Calculated properties

monoclinic gold(III) chloride (#14), 4 GPa | LDA | electron band mass 1.93 m_0
monoclinic Ca3MgO12 (calcium magnesium oxide) (#5) | GGA-PBEsol | electron band mass 1.89 m_0
BaSr3O3 (Imm2), +0.5% biaxial strain in the (001) plane | GGA-PBEsol (remark: doubtful: the gap is so narrow that the bands may be inverted) | electron band mass 0.24 m_0
trigonal YZrSbO6 (#163) | GGA-PBEsol | electron band mass 0.63 m_0